Calculated properties

Lu2CoAl3 (P63/mmc), (10-11) surface, ending in Lu over Lu and Al by r²SCAN → work function φ 3.13 eV
Sr2LaGaO5 (Fmmm), Zr on La's site, in the growth that favours it most by r2SCAN with HSE06 band edges → defect formation energy at mid-gap 0.94 eV
NiCu7 (Fm-3m), isolated Al solute atom by r²SCAN (remark: it replaces Cu) → ΔH_sol at saturation 0.59 eV, ΔV 2.1 Å³ per solute atom
gallium monoarsenide, complex formed by an arsenic-on-gallium antisite defect and a zinc substitutional on gallium by HSE → Eb (positive = bound) for Fermi energy at the valence band edge 0.58 eV, Eb (positive = bound) for Fermi energy at mid-gap 0.40 eV, Eb (positive = bound) for Fermi energy at the conduction band edge 0.05 eV, Eb (positive = bound) for neutral defects 1.17 eV
Ti2V2Ru (I4/mmm), (101) surface, ending in half a plane of Ru over V by r²SCAN → displacement of surface ruthenium atoms away from the middle of the slab -0.29 Å
BaMgTe2O7 (Ama2), self-trapped electron polaron by r²SCAN → EST 0.67 eV, level position below the CBM 2.09 eV, energy cost of the lattice distortion 1.42 eV, hopping barrier 0.31 eV
cristobalite-type boron arsenate, silicon substitutional on arsenic, Δμ at the growth limit of lowest defect ΔHf by r2SCAN with HSE06 band edges (remark: further charges may be stable) → defect formation energy at mid-gap 0.77 eV
PbNiF6(0001) slab (R-3), outermost layer half a plane of Ni, subsurface 3 F, from the bulk band edges by r2SCAN+U → EA 7.27 eV
platinum sesquisulfide(0001) slab (R-3m), outermost layer S, subsurface Pt, S and S by r2SCAN+rVV10 → work function φ 5.58 eV
SrZr0.5Hf0.5O3 (Pnma), random solid solution by r²SCAN → mixing energy 0.3 meV atom⁻¹, interaction parameter of mixing Ω_mix 0.005 eV per shared site, crystal density 6.52 g/cc, excess volume relative to Vegard's law 0.0 %
C15 LaRh2(1 1 0) slab, outermost layer half a plane of Rh, subsurface LaRh by r²SCAN → half the trace of the surface stress tensor (tensile positive) 1.4 N/m
monoclinic zirconium(IV) oxide (P21/c), complex formed by a magnesium substitutional on zirconium and an yttrium substitutional on zirconium by r²SCAN → metastable (1-/2-) CTL above the VBM 1.11 eV, metastable (2-/3-) CTL above the VBM 0.50 eV
vysotskite (PdS) (P42/m), Nd on Pd's site, site 4j at 0.47 0.26 0, in the growth that favours it most by r2SCAN with HSE06 band edges → charge-state +1 formation energy (EF at the VB maximum) 0.40 eV, charge-state 0 formation energy (EF at the VB maximum) 1.24 eV
MgSiAsP (Cc), (001) surface, ending in half a plane of MgSi over AsP, from the bulk band edges by r²SCAN → EA 3.36 eV
Zr0.75Hf0.25 (P63/mmc), random solid solution by r²SCAN → mean nearest-neighbour Zr–Zr distance 3.21 Å, ⟨dNN(Zr–Hf)⟩ 3.20 Å, mean nearest-neighbour Hf–Hf distance 3.18 Å
SrBi2O6(0001) slab (P63/mcm), outermost layer half a plane of Sr, subsurface 3 O, from the bulk band edges by r²SCAN → valence band maximum below the vacuum level 5.49 eV
potassium tellurate(IV) (P-3), neodymium substitutional on tellurium by DD-RSH-CAM (remark: 4f levels left out) → (1+/0) CTL above the VBM 3.74 eV, (1+/0) CTL below the CBM 3.06 eV, (0/1-) CTL above the VBM 4.21 eV, (0/1-) CTL below the CBM 2.59 eV
Ag3P11 (Cm) by r2SCAN with HSE06 band edges → p-type Fermi-level pinning energy relative to the valence band maximum -0.34 eV
V3Al (Pm-3n), (100) surface, ending in V2Al over V by r²SCAN → work function φ 4.39 eV
Ba3ZnON2 (P4/mmm), sulfur substitutional on nitrogen by HSE (remark: further charges may be stable) → (1+/0) CTL above the VBM 1.29 eV, (1+/0) CTL below the CBM 0.00 eV
cubic Sc2O3 (Ia-3), F on O's site next to Zr on Sc's site by PBE0 → Eb (positive = bound) for (F_O-Zr_Sc)^•• formed from F_O^• + Zr_Sc^• -0.50 eV, Eb (positive = bound) for (F_O-Zr_Sc)^• formed from F_O^• + Zr_Sc^× 0.02 eV, Eb (positive = bound) for (F_O-Zr_Sc)^× formed from F_O^• + Zr_Sc′ 0.42 eV, Eb (positive = bound) for (F_O-Zr_Sc)′ formed from F_O^× + Zr_Sc′ 0.20 eV, Eb (positive = bound) for (F_O-Zr_Sc)′′ formed from F_O′ + Zr_Sc′ 0.05 eV
InSbS (C2/m), hydrogen interstitial, Δμ at the growth limit of lowest defect ΔHf by r2SCAN+rVV10 with HSE06 band edges → defect formation energy at mid-gap 1.82 eV
ZnC6H2O4N2·2H2O (P-1), vacant nitrogen site by r2SCAN+rVV10 with HSE06 band edges (remark: further charges may be stable) → number of unpaired spins in charge state 0 1, number of unpaired spins in charge state -1 0.00
LiIrSn4 (I4/mcm), (101) surface, ending in half a plane of Li over Sn by r²SCAN → work function φ 3.77 eV
CsMgH3 (R-3m), copper interstitial by r2SCAN with HSE06 band edges → number of unpaired spins in charge state +3 0.00, number of unpaired spins in charge state +1 0.00, number of unpaired spins in charge state 0 1
Y2ZnSe4(1 0 0) slab (Fd-3m), outermost layer half a plane of Zn, subsurface Y2Se4, from the bulk band edges by r2SCAN+rVV10 → EA 5.18 eV
anti-K2NiF4-type Ca4Bi2O, diffusion of interstitial calcium, ion charge: 2, path: the easiest by r2SCAN+rVV10 on a learned potential's paths → activation barrier for hopping 0.75 eV
MgCoGe(1 0 0) slab (P4/nmm), outermost layer MgCoGe, subsurface MgCoGe by r²SCAN → m_loc of the uppermost Co sites 1.33 μB
cristobalite-like GeSe2 (I-42d), Sb on Ge's site by r2SCAN+rVV10 with HSE06 band edges → number of unpaired spins in charge state +1 0.00, number of unpaired spins in charge state 0 1, number of unpaired spins in charge state -1 0.00
rhombohedral gadolinium oxide fluoride(0001) slab, outermost layer F, subsurface Gd, from the bulk band edges by HSE → EA 0.98 eV
cobaltous chromate(1 1 0) slab (Cmcm), outermost layer O, subsurface Cr and 2 O, from the bulk band edges by r2SCAN+U → valence band maximum below the vacuum level 8.61 eV
ditantalum pentoxide(3 1 1) slab (C2/m), outermost layer half a plane of O, subsurface Ta, half a plane of O and O by r²SCAN → half the trace of the surface stress tensor (tensile positive) -1.4 N/m